Computed values

PBEsol predicts that RhEuSr₃O₆ in R-3c has a f → unoccupied band transition energy within Hubbard-I of 7.3 eV. PBEsol gives EuCu4As2 in R-3m a f → unoccupied band transition energy within Hubbard-I of 0.6 eV. PBEsol gives Tm2SiI2 in R-3m a f → unoccupied band transition energy within Hubbard-I of 5.3 eV. PBEsol predicts that neodymium(III) phosphate (NdPO₄) in I4₁/amd has a f → unoccupied band transition energy within Hubbard-I of 7.3 eV. PBEsol predicts that Al₄YEu in F-43m has a f → unoccupied band transition energy within Hubbard-I of 0.0 eV. PBEsol predicts that Mg₄NdCa₂Ge₄ in Immm has a f → unoccupied band transition energy within Hubbard-I of 5.4 eV. PBEsol gives UOSe in P4/nmm a f → unoccupied band transition energy within Hubbard-I of 4.9 eV. PBEsol predicts that InAu₂Np in Fm-3m has a f → unoccupied band transition energy within Hubbard-I of 0.9 eV.